Formula; Space group; Case; Functional; Remark; ΔEf [eV]
ScVB4; Pmmm; neutral B monovacancy (v_B) (site 1 of 2), 24-atom host supercell, chemical potentials taken from the elemental phases; DFT-LDA; doubtful: it includes the strain energy of another functional's geometry; 3.58
HfTiVN3; P3m1; neutral Hf monovacancy (v_Hf), 24-atom host supercell, chemical potentials taken from the elemental phases; r2SCAN meta-GGA; doubtful; 1.85
NaBiF6; Fm-3m; neutral Bi interstitial, 32-atom cell, from the pure elements; DFT (PBEsol); -; -3.70
Ga4Al4As3Sb5; P1; neutral As antisite on the Al site (AsAl) (site 1 of 4), 32-atom host supercell, chemical potentials taken from the elemental phases; r2SCAN+rVV10; doubtful; 1.80
ordered Ta0.5Nb0.5N; P-6m2; neutral Nb monovacancy (VNb), 36-atom host supercell, chemical potentials taken from the elemental phases; DFT-LDA; -; 4.03
In4P2AsSb; Pm; neutral Sb antisite on the As site (SbAs), 32-atom host supercell, chemical potentials taken from the elemental phases; DFT (PBEsol); -; 0.39
ordered In0.5Al1.5O3; R3; neutral Al antisite on the In site (AlIn), 40-atom host supercell, chemical potentials taken from the elemental phases; RPBE; doubtful: it includes the strain energy of another functional's geometry; -3.90
cubic ZrC; -; neutral Zr monovacancy (VZr), 32-atom host supercell, Zr-rich regime; PET-OMat-S (machine-learned potential); -; 8.72
rhombohedral BiFeO3; R3c; neutral Fe monovacancy (VFe), 30-atom host supercell, chemical potentials taken from the elemental phases; DFT (PBE); -; 2.90
AlSb; P1; neutral H interstitial, 30-atom cell, Sb-rich; DFT (PBEsol); -; 0.22
HfSTe; P3m1; neutral Te-on-S antisite (site 3 of 4), 36-atom cell, from the pure elements; PBE+D3(BJ); -; 1.45
Ta2WReS8; Pmm2; neutral Ta monovacancy (VTa) (site 2 of 2), 24-atom host supercell, chemical potentials taken from the elemental phases; MACE-MPA-0 (machine-learned potential); doubtful: it includes the strain energy of another functional's geometry; 5.03
Sn2SO3; R-3m; neutral Sn vacancy (6-fold site), 24-atom cell, from the pure elements; SCAN; doubtful: it includes the strain energy of another functional's geometry; 10.16
FeSi-type RuSi; P213; neutral Si monovacancy (VSi), 32-atom host supercell, Si-rich regime; DFT (PBEsol); -; 3.25
Bi5SbSeTe8; P1; neutral Te antisite on the Bi site (TeBi) (site 4 of 5), 30-atom host supercell, chemical potentials taken from the elemental phases; PET-OMat-S+D3(BJ) (machine-learned potential); -; 0.82
Li2SbNbO6; R-3; neutral Nb-on-Sb antisite, 40-atom cell, from the pure elements; DFT-LDA; doubtful: it includes the strain energy of another functional's geometry; -4.46
spinel ZnCr2Se4; -; neutral Zn monovacancy (VZn), 28-atom host supercell, chemical potentials taken from the elemental phases; DFT-LDA; doubtful: it includes the strain energy of another functional's geometry; 1.81
ordered Mg0.5Zn0.5O; R3m; neutral Mg monovacancy (VMg), 28-atom host supercell, chemical potentials taken from the elemental phases; DFT (PBEsol); -; 8.46
ordered Ga0.5Al0.5Sb; R3m; neutral Ga antisite on the Sb site (GaSb) (next to 3 Al and 1 Ga), 28-atom host supercell, chemical potentials taken from the elemental phases; PET-OMAD-S+D3(BJ) (machine-learned potential); -; 1.79
Li2IrIn; F-43m; neutral Ir monovacancy (VIr), 32-atom host supercell, chemical potentials taken from the elemental phases; DFT (PBEsol); -; 0.24
Li2SiO3; Cmc21; neutral interstitial O (O_i), 48-atom host supercell, chemical potentials taken from the elemental phases; DFT-LDA; -; 1.64
MgPd5P; P4/mmm; neutral Mg antisite on the P site (MgP), 28-atom host supercell, chemical potentials taken from the elemental phases; DFT (PBEsol); -; 2.68
SiGe; P3m1; neutral Si-on-Ge antisite (next to 3 Ge and 1 Si), 32-atom cell, Ge-rich; DFT (PBE); doubtful: it includes the strain energy of another functional's geometry; -0.21
TiTaSi2; R-3m; neutral H interstitial, 28-atom cell, from the pure elements; DFT (PBE); -; 0.97